monoclinic Hg4Zn3Cd3S6Te4 in No. 8 by LDA (remark: doubtful: it includes the strain energy of another functional's geometry) => energy of mixing from Hg2Cd3S3Te2 and Hg2Zn3S3Te2 in the R3m structure 0.538 meV/atom